[rev-vdW-DF2//r2SCAN+rVV10] amorphous SiO2 with 4.1 OH per nm², reaction [C2H3O2]* + Ru(dmpd)2 → dmpd* + [C2H3O2]Ru(dmpd) (Ru(dmpd)2 = bis(2,4-dimethylpentadienyl)ruthenium) at a full inhibitor layer of acetic acid (bound by AcOH + OH* → C2H3O2* + H2O; 3.4 per nm²), less one molecule per cell,, 1.45 nm² cell (remark: not checked against measurements; a higher saddle may lie on the way; a lower path may exist; from a constrained structure, not a true saddle; one patch of a glass that a learned potential made; the slab has a lower form): saddle-point energy relative to the isolated reactants = 3.38 eV, reaction barrier from the adsorbed state = 4.09 eV